| Formula | Space group | Functional | Remark | Highest-frequency Γ mode without LO–TO splitting [cm⁻¹] |
|---|---|---|---|---|
| CaAgAs | I4/mmm | HSE | without LO-TO splitting | 185 |